First-principles data

According to transition-state theory on rev-vdW-DF2//r2SCAN+rVV10 (no better than guessing on published processes), the initial uptake of bis(ethylcyclopentadienyl)ruthenium after the inhibitor 1,2-ethanedithiol (100 Pa; a full layer wherever it stays) on bare Ru(0001) vs. methylated amorphous SiO2 standing in for SiOCH, σ(Si-CH3) = 2.8 nm⁻², σ(OH) = 1.4 nm⁻² (p_precursor = 10 Pa) (remark: this method missed its lab check on sticking probabilities; first steps on ideal surfaces, not a film's selectivity; one patch of a glass that a learned potential made; the limits are for a further step that takes 1 s or no time; the slab may have a lower form; this approach missed its lab check on selectivity; uptake on Ru(0001) is rough; uptake on SiOCH may be too high) has a minimum log10 ratio of the uptake rate on Ru(0001) to that on SiOCH at 150 °C of 9.6 and an orders of magnitude by which uptake on Ru(0001) is faster than on SiOCH at 150 °C, upper limit of 12.6.